First-principles data

| compound | symmetry | functional | formation energy from the elements [eV/atom] |
|---|---|---|---|
| Pt3Ti11B12C4 | P-3m1, trigonal | r²SCAN | -1.00 |